Computed values

Cu3Hf2Nb2O12 in Pn-3; r²SCAN+U; elastic shear modulus 104 GPa; modulus of elasticity 270 GPa
MgO2 (magnesium peroxide) in P-6m2; r2SCAN; elastic shear modulus 59 GPa; modulus of elasticity 155 GPa
Ba4SrFeOs2O12 in C2/m; r²SCAN+U; elastic shear modulus 35 GPa; modulus of elasticity 92 GPa
BaYb3O4 in R-3m; r2SCAN; elastic shear modulus 71 GPa; modulus of elasticity 174 GPa
LaBi3Ge3Se9S3 in R3c; r2SCAN; elastic shear modulus 20 GPa; modulus of elasticity 50 GPa
SrGe2O5 in Pbam; r2SCAN; elastic shear modulus 82 GPa; modulus of elasticity 210 GPa
Mg3TiWN5 in Cm; r2SCAN; elastic shear modulus 148 GPa; modulus of elasticity 346 GPa
PaNiC2 in P4/nmm; r2SCAN; elastic shear modulus 132.2 GPa
RbUSbO6 in P4_1; r2SCAN; elastic shear modulus 58 GPa; modulus of elasticity 141 GPa
Ti3W in P2_1/m; r2SCAN; elastic shear modulus 48 GPa; modulus of elasticity 128 GPa
Na4Cd3V3O12Cl in P-43n; r2SCAN; elastic shear modulus 10 GPa; modulus of elasticity 27 GPa
BaPdO3 in P6_3/mmc; r²SCAN+rVV10; elastic shear modulus 62 GPa; modulus of elasticity 159 GPa
Cs2ZnSnTe4 in C2/c; r²SCAN+rVV10; elastic shear modulus 7 GPa; modulus of elasticity 19 GPa
ScHfCu4 in P4/mmm; PBEsol; elastic shear modulus 44 GPa; modulus of elasticity 118 GPa
ZrGe2O6 in P-31m; r2SCAN; elastic shear modulus 126 GPa; modulus of elasticity 321 GPa
LiZnP (lithium zinc phosphide) in F-43m; r2SCAN; elastic shear modulus 57 GPa; modulus of elasticity 135 GPa
NbAu4 in I4/mmm; r2SCAN; elastic shear modulus 30 GPa; modulus of elasticity 84 GPa
BaPdSi3 in I4mm; r2SCAN; elastic shear modulus 47 GPa; modulus of elasticity 118 GPa
TiMoC2 in I4_1/amd; PBEsol; elastic shear modulus 209 GPa; modulus of elasticity 515 GPa
Co2Ni2Pt in I4/mmm; r2SCAN; elastic shear modulus 103 GPa; modulus of elasticity 269 GPa
CaIr2Si2 in I4/mmm; r2SCAN; elastic shear modulus 101 GPa; modulus of elasticity 247 GPa
Ca4Bi6O13 in Amm2; r2SCAN; elastic shear modulus 29 GPa; modulus of elasticity 76 GPa
Ba3Sc2IrO9 in P-3m1; r2SCAN; elastic shear modulus 81 GPa; modulus of elasticity 203 GPa
Ba3NTe in P6_3/mmc; r²SCAN+rVV10; elastic shear modulus 14 GPa; modulus of elasticity 35 GPa